Simulation summary

| crystal | symmetry | theory | atomic volume [A^3/atom] |
|---|---|---|---|
| NbSiO4 | P1 | r2SCAN meta-GGA | 13.7 |
| Ca2MnAl3 | C2 | r2SCAN meta-GGA | 21.3 |
| Zn2Os2O7 | I4_122 | r2SCAN meta-GGA | 11.3 |
| BaTi2O4 | P4/mmm | r2SCAN+U | 12.5 |